Computed values

crystal  space group  system  theory  surface energy per unit area [J m-2]
trigonal Bi4GeSe7  P-3m1  (0001) face  r2SCAN+rVV10  0.15
rhombohedral YScSe2  R3m  (01-15) face  r2SCAN+rVV10  0.92